compound  case  method  remark  ε(0/-1) − E<sub>VBM</sub> at -2% (001) biaxial strain, lowest-energy orientation [eV]
GaAs  tin substituting for gallium complexed with a missing gallium atom, in its lowest form at each charge  HSE06  it may have changed its form  0.217